First-principles data

WF6 adsorbed on OH-terminated amorphous HfO2 (6.7 OH nm⁻²), coverage 0.84 per nm², intact; r²SCAN+rVV10 (remark: partly dissociated, with a bond stretched by over 18%; one small patch, and a learned potential made the glass; a bond of the surface opens); d_min(F_ads-Hf_surf) 2.13 Å; d_min(W_ads-O_surf) 1.76 Å; minimum H-bond length, surface O-H···F (H···acceptor distance) 1.58 Å; largest adsorption-induced change in W-F bond length 0.342 Å